Calculated properties

NbW$_3$Se$_4$Te$_4$ [P3m1], neutral W-on-Se antisite (WSe) (site 2 of 4), 36-atom cell, from the pure elements; rVV10; formation enthalpy 4.7 eV
MoP [P6$_3$/mmc], neutral P interstitial (P$_{\mathrm{i}}$), under +1% of biaxial strain in the (0001) plane, 36-atom cell, P-rich; PET-OMAD-S (machine-learned potential); formation enthalpy 2.6 eV
NbW$_3$Al$_2$N$_6$ [P1], neutral N vacancy (VN) (site 4 of 4), 36-atom cell, from the pure elements; r2SCAN+SOC (remark: doubtful: it includes the strain energy of another functional's geometry); formation enthalpy 2.0 eV
Mg$_2$AsPO$_7$ [Cm], neutral O vacancy (VO) (site 2 of 5), 55-atom cell, from the pure elements; HSE06 hybrid DFT; formation enthalpy 2.8 eV
AlNbO$_4$ [P2/c], neutral Al vacancy (VAl), 48-atom cell, from the pure elements; MACE-MPA-0 (machine-learned potential); formation enthalpy 11.4 eV
Sr$_4$PbSe$_5$ [I4/m], neutral Sr vacancy (VSr), 30-atom cell, from the pure elements; r2SCAN+SOC; formation enthalpy 6.8 eV
RbTl$_2$InBr$_4$ [P2/m], neutral Tl vacancy (VTl) (site 2 of 2), 32-atom cell, from the pure elements; PET-OMat-S (machine-learned potential); formation enthalpy 1.2 eV
Ca$_8$AuBi$_5$ [I$\bar{4}$], neutral Bi-on-Ca antisite (BiCa) (site 2 of 2), 28-atom cell, from the pure elements; DFT (PBEsol); formation enthalpy 1.9 eV
GeSb$_2$Te$_4$, neutral Te vacancy (VTe) (next to 6 Sb) in a sheet, 28-atom cell, from the pure elements; MACE-MPA-0 (machine-learned potential); formation enthalpy 1.3 eV
MgZn$_6$O$_7$ [R3], neutral Zn vacancy (VZn) (site 1 of 2), 28-atom cell, from the pure elements; vdW-DF2 (remark: doubtful: it includes the strain energy of another functional's geometry); formation enthalpy 5.5 eV
Pd$_2$Cu$_{13}$ [P$\bar{1}$], neutral Cu vacancy (VCu) (site 2 of 7), 30-atom cell, Cu-rich; r2SCAN meta-GGA; formation enthalpy 1.1 eV
Cu$_{14}$ZnGe [Amm2], neutral Cu vacancy (VCu) (site 3 of 7), 48-atom cell, from the pure elements; SG4 (remark: doubtful: it includes the strain energy of another functional's geometry); formation enthalpy 1.3 eV
Sc5In3N8 [Pmmm], neutral Sc vacancy (site 2 of 2), 32-atom cell, from the pure elements; MACE-MPA-0 (machine-learned potential); formation enthalpy 7.4 eV
Ti$_{10}$Ge$_3$Si$_3$ [Amm2], neutral Ti vacancy (VTi) (next to 2 Ge, 3 Si and 10 Ti), 32-atom cell, from the pure elements; DFT (PBEsol); formation enthalpy 3.6 eV
Mg$_2$YAg [F$\bar{4}$3m], neutral C at an interstitial site (C$_{\mathrm{i}}$), 32-atom cell, from the pure elements; DFT (PBEsol); formation enthalpy 1.2 eV
Zr$_4$Ru [I4/m], neutral Ru-on-Zr antisite (RuZr), 25-atom cell, Ru-rich; r2SCAN meta-GGA; formation enthalpy -0.2 eV